Simulation summary

crystal, symmetry, case, theory, density of states within about 0.4 eV of the Fermi energy [states/eV per atom], E(ε) − E(0) [meV/atom], mean in-plane stress (negative in compression) [GPa]
Pd₃Pt₆ScY₂, C2/m, under biaxial strain of -0.75% in the (010) plane, DFT-r2SCAN, 0.645, 1.786, -2.342